Computed values

(100)-oriented orthorhombic Hf0.5Zr0.5O2 on amorphous SiO2, O atom (bonded to 1 Si at 1.64 Å, 1 Hf at 2.15 Å and 1 Zr at 2.21 Å; 3.0 Å from the defect's centre; 0.1 Å into the orthorhombic Hf0.5Zr0.5O2 from the interface) at an O vacancy with added F (charge +1; 0.7 Å into the orthorhombic Hf0.5Zr0.5O2 from the interface) in a stack by HSE06 ΔSCF (remark: atoms' shifts narrowly missed their lab check; one small model of the interface; the alloy is an ordered stand-in) -> EB(O 1s, with defect) − EB(O 1s, same atom without defect) 0.37 eV
an NbOI2-type monolayer of TaOI2, relaxed from a polar start by r2SCAN+rVV10 (remark: this method missed its lab check; it has no polar well) -> metal off-centring along the M–O chain axis 0.000 Å
a-InGaZnO (In:Ga:Zn = 1:2:1), O atom (bonded to 1 In and 3 Ga at 2.03 to 2.15 Å), defect-free, quenched sample 7 by r2SCAN with semicore states (remark: such values missed their lab check; a learned potential made the glass) -> oxygen-17 quadrupolar coupling C_Q 2.38 MHz
Si-I, substitutional Se impurity next to a substitutional Au impurity (Se_Si–Au_Si), charge +1, spin 1, about C3v symmetry, nucleus: Si with 4 Si at 2.35 to 2.36 Å, 7.71 Å from the atom with the most spin, mean of 6 alike by PBEsol on HSE06 geometries (remark: the ground state is unsure) -> atomic spin population (Voronoi partitioning) 0.017 electrons